Simulation summary

Compound  Space group  Case  Method  Remark  Result
BaCdAsF  P4/nmm  (100) surface, 13.1 Å film  DFT (r2SCAN)  -  valence band maximum below the vacuum level 3.65 eV
CaCu$_2$Zn$_2$  I4/mmm, No. 139  (100) surface, 6.2-Å-thick slab  BLYP  -  electronic DOS in a window of about ±0.2 eV centered on the Fermi energy 0.392 states/eV per atom
Rb$_2$AgCl$_7$  C2/m, No. 12  (010) surface, 10.3-Å-thick slab  DFT (r2SCAN)  -  electron affinity 6.32 eV
HBiSe2O6  Cc  sheet, 3 layers  HSE06+D3  -  calculated bandgap 4.34 eV
PdAuAgCu  P4mm, No. 99  $\mathrm{Zn_{Au}}$ center, 1 out of 8  DFT (r2SCAN)  -  electronic DOS in a window of about ±0.4 eV centered on the Fermi energy 0.312 states/eV per atom
Co$_2$AlSi  P4/mmm, No. 123  -  DFT (LDA)  -  electronic DOS in a window of about ±0.2 eV centered on the Fermi energy 0.477 states/eV per atom; mean magnitude of the group velocity on the Fermi surface 3.616 10⁵ m/s
Ga5As4Sb  I-4  -  PET-OMat-S+D3(BJ) (machine-learned potential)  without LO-TO splitting  top zone-centre optical mode 260 cm^-1
La$_3$LuO$_6$  Pm, No. 6  neutral $\mathrm{V_{La}}$ center (site 2 of 3), vs. pure elements, 30 atoms/cell  DFT (r2SCAN)  -  defect formation enthalpy ΔH$_f$ 12.55 eV
RhCo$_3$  P6$_3$/mmc, No. 194  -  DFT (PBEsol)  -  mean atomic volume 11.3 Å³ per atom
Ti$_2$Ru$_4$PtAl$_3$  R3m, No. 160  (11-20) surface, 8.5-Å-thick slab  hybrid DFT (HSE06)  -  calculated bandgap 0.00 eV
PtTe2  P-3m1  Co substituting for Pt, 1 in 9  DFT (r2SCAN)  -  substitution energy E$_{sub}$ 0.61 eV
Ti$_6$AlAs$_2$  P31m, No. 157  neutral $\mathrm{V_{Ti}}$ center (11-fold site), vs. pure elements, 27 atoms/cell  hybrid DFT (HSE06)  doubtful: it includes the strain energy of another functional's geometry  defect formation enthalpy ΔH$_f$ 1.50 eV